- beta-Cu3V2O8: DFT-r2SCAN mean on site force constant (Cu) 208 N/m, mean on site force constant (V) 712 N/m, mean on site force constant (O) 237 N/m
- BaGeSe3 (space group Cmce): r²SCAN+rVV10 mean on site force constant (Ba) 45 N/m, mean on site force constant (Ge) 214 N/m, mean on site force constant (Se) 103 N/m
- BaCrSi4O10 (space group P4/ncc): r²SCAN+U mean on site force constant (Ba) 92 N/m, mean on site force constant (Cr) 251 N/m, mean on site force constant (Si) 774 N/m, mean on site force constant (O) 365 N/m
- ZnInAlS4 (space group I-4): DFT-r2SCAN mean on site force constant (Zn) 105 N/m, mean on site force constant (In) 164 N/m, mean on site force constant (Al) 212 N/m, mean on site force constant (S) 149 N/m
- orthorhombic Cu2GeSe3: DFT-r2SCAN mean on site force constant (Cu) 69 N/m, mean on site force constant (Ge) 161 N/m, mean on site force constant (Se) 131 N/m
- cubic YOF (space group F-43m): DFT-r2SCAN mean on site force constant (Y) 224 N/m, mean on site force constant (O) 155 N/m, mean on site force constant (F) 133 N/m
- SmCdGa (space group P-62m): DFT-r2SCAN mean on site force constant (Sm) 96 N/m, mean on site force constant (Cd) 72 N/m, mean on site force constant (Ga) 88 N/m
- BiInO3 (space group Pnma): DFT-r2SCAN mean on site force constant (Bi) 196 N/m, mean on site force constant (In) 239 N/m, mean on site force constant (O) 140 N/m